DFT results

1. ordered In0.5Ga0.5Bi (P3m1, no. 156), (11-20) surface, 6.9 Å thin film: GGA-PBE calculated smallest direct gap 0.737 eV
2. wurtzite copper hydride: GGA-PBE calculated smallest direct gap 1.537 eV